Calculated properties

| Compound | Symmetry | System | Theory | Remark | Result |
|---|---|---|---|---|---|
| VW2Cr3 | P4/mmm, no. 123 | - | HISS | - | density of states within about 0.2 eV of the Fermi energy 0.498 states/eV per atom |
| IrNi6Ag5 | Immm, no. 71 | - | PET-OMat-S (machine-learned potential) | - | K_0 141 GPa |
| YBr3 | R-3, no. 148 | free-standing 2D crystal, 3-layer | r2SCAN+D3(BJ) | - | conduction band minimum below the vacuum level 3.36 eV |
| Rb4Al3In3 | Imm2 | - | r2SCAN+D3(BJ) | doubtful: it includes the strain energy of another functional's geometry | mixing energy relative to Rb2In3 and Rb2Al3 in the I4/mmm structure 46.99 meV/atom |